Computed values

compound & symmetry & functional & maximum site-projected spin moment [μB] & VRH Poisson's ratio & longitudinal sound speed in the polycrystalline material [km s⁻¹] & v_t (polycrystal) [km s⁻¹] & θ_D from elastic constants [K] \\
\hline
Li6MnCl8 & Fm-3m, cubic & DFT-PBE & 4.346 & 0.253 & 4.650 & 2.675 & 333.8 \\